GGA-PBEsol run on YSc4Ir5 in P4/mmm, #123, under biaxial strain of +1.6% in the (001) plane finished: V/N = 17 A^3/atom
PBEsol+D3(BJ) run on rhombohedral LaAlO3, applied [1-100]–[11-20] shear of +1.2% (remark: doubtful) finished: hole effective mass mh* harmonically averaged over directions = 1.488 mₑ
HSE06 run on CaMnTeSO8 in P3m1 finished: maximum atom-resolved spin moment = 4.596 μB
HSE06 run on TiCr2AlC2 in P63/mmc, #194 (remark: doubtful) finished: formation enthalpy = -0.3 eV atom⁻¹
SevenNet-l3i5 (machine-learned potential) run on Co3CuInSn in P3m1, #156 finished: V/N = 14 A^3/atom
r²SCAN run on Mn3Pb in P4mm finished: electronic density of states near the Fermi level (within about 0.4 eV) = 0.718 states/eV per atom, maximum atom-resolved spin moment = 3.948 μB
LDA run on bromoform (CHBr3) in P63, #173, at p = 4.5 GPa finished: V/N = 18 A^3/atom
GGA-PBEsol run on NiVSb2 in P63/mmc finished: frequency of the lowest Γ-point optical mode (negative values denote imaginary frequencies) = 78.53 cm⁻¹